Calculated properties

## ordered GaAs0.5P0.5 in P-4m2, no. 115
DFT (PBE) results
atomic volume: 22.2 Å^3/atom

## HgZnSeS in P3m1, no. 156, 3 + 3 superlattice
DFT (PBE) results
atomic volume: 25.2 Å^3/atom